Calculated properties

Ni<sub>3</sub>CoGe<sub>2</sub> (P3m1), on the lattice of PtNi3Ge2; r2SCAN; calculated band gap 0.00 eV
C4H2N2O4 (P21/c), at 1.5 GPa; HSE06+D3(BJ); calculated band gap 3.74 eV
Sr2GaTe4 (P21/m); HSE06; calculated band gap 0.00 eV
Al<sub>6</sub>AgPtRu<sub>2</sub> (Amm2); AM05; calculated band gap 0.00 eV
Ga<sub>4</sub>In<sub>2</sub>AsPSb<sub>4</sub> (Cm), on the lattice of In2Al4AsPSb4; HSE06; calculated band gap 0.00 eV
C<sub>18</sub>H<sub>10</sub>Se<sub>4</sub> (P-1), on the lattice of C18H10Te4; BEEF-vdW; calculated band gap 0.47 eV
Cu<sub>3</sub>AuPd (C2/c); HSE06; calculated band gap 0.00 eV
C<sub>20</sub>H<sub>8</sub>S<sub>2</sub> (P2<sub>1</sub>/c), at 1.5 GPa; LDA; calculated band gap 1.78 eV